DFT results

Calculations on MgTiAu₄(110) surface [#123] (film thickness 4.8 Å) with HSE12s yield a computed band gap of 0.00 eV.
With HSE, we obtain for HfMnAu₄(110) surface [#123] (film thickness 9.8 Å) a computed band gap of 0.00 eV.
Calculations on ordered Sr₀.₅Ca₀.₅O [#123] with r2SCAN+D3(BJ)-ATM yield a computed band gap of 3.85 eV.
With HSE, we obtain for Cd₂Hg₂Zn₄Se₅S₃ [#6] a computed band gap of 1.12 eV.
Calculations on Au2ZnAt4 [I-42m] with r²SCAN yield a computed band gap of 0.46 eV.
Calculations on Ag₂Cu₇(100) surface [#12] (film thickness 20.8 Å) with r²SCAN yield a computed band gap of 0.00 eV.
Calculations on Ti₃MnPd₄(110) surface [#123] (film thickness 8.7 Å) with HSE yield a computed band gap of 0.00 eV.
Calculations on DyHg [#221] with LDA (VWN) yield a computed band gap of 0.00 eV.
With HSE, we obtain for a film with its surfaces parallel to the (010) planes of calcium zirconium trioxide (~10 Å thick, indexed on the ordered crystal's axes, outermost Ca replaced by Zn) a computed band gap of 3.78 eV.
With DFT-LDA, we obtain for Nb₃VAu₂ [#38] a computed band gap of 0.00 eV.
Calculations on CsAlTe₂(100) surface [#15] (film thickness 11.1 Å) with GGA-PBEsol yield a computed band gap of 1.70 eV.
With r²SCAN, we obtain for TlHBr₂(100) surface [#140] (film thickness 11.0 Å) a computed band gap of 2.98 eV.
With HSE, we obtain for In₂PN [#26] a computed band gap of 0.25 eV.
Calculations on a (10-10) film of CsBr (about 13 Å thick, with Tl for the outermost Cs) with GW (G0W0@r2SCAN) yield a computed band gap of 6.13 eV.
With HSE, we obtain for Ru₂PtAl₃ [#123] a computed band gap of 0.00 eV.
Calculations on MgCdZnTe₃(010) surface [#8] (film thickness 4.5 Å) with HSE yield a computed band gap of 3.19 eV.